Computed values

At the PBEsol at r2SCAN's lattice level, a phosphorus–germanium defect pair (P(Si)–Ge(Si)) in 4H-silicon carbide (4H polytype, charge +1, Cs symmetry, atom: the defect's P, with 4 C as neighbours) shows an Einstein wavenumber ν̃_E in the stiffest direction with the remaining atoms held fixed of 514 cm^-1.